O vacancy decorated with 2 H atoms near the amorphous Al2O3/amorphous InGa3Zn2O8 interface, 4.9 Å into the a-InGa3Zn2O8 from interface 1 by TASK (remark: one site in one model; the glass itself may hold the carrier; the passivant doesn't stay bonded at the defect; includes a wider rearrangement of the stack; an unsure charge correction; the same calculation in HSE06 missed its lab check) => defect level (+3/+2) above E_V of a-InGa3Zn2O8 2.21 eV
near-interfacial H_i defect in an a-HfO2/a-InGa3Zn2O8 stack, within amorphous HfO2, 3.4 Å off interface 2, attached to 1 O in charge state q = +1, to 2 Hf in charge state q = -1 by HISS (remark: one site in one model; a metastable level in HSE06; the same calculation in HSE06 missed its lab check) => defect level (0/-1) above E_V of a-InGa3Zn2O8 2.57 eV